DFT results

## BaSr5O6 [C2/m, No. 12]
DFT (r2SCAN) results
net magnetization: 0.0 μB/atom

## ZnGa3Al3 [R3, No. 146]
DFT-PBEsol results
net magnetization: 0.0 μB/atom

## Tm2ZrO5 [Cmcm]
r2SCAN0 results
remark: 4f moments left out
net magnetization: 0.0 μB/atom

## Au3InO6 [R-3]
DFT (r2SCAN) results
net magnetization: 0.0 μB/atom

## Sn4SbTe7 [P-3m1]
vdW-DF-cx results
net magnetization: 0.0 μB/atom

## CaTa2O4 [Cmm2, No. 35]
hybrid DFT (HSE06) results
net magnetization: 0.0 μB/atom

## Cs2Si2Te5 [P213, No. 198]
r2SCAN+rVV10 results
net magnetization: 0.0 μB/atom

## Rb2SnTe4 [Pnma, No. 62]
r2SCAN+rVV10 results
net magnetization: 0.0 μB/atom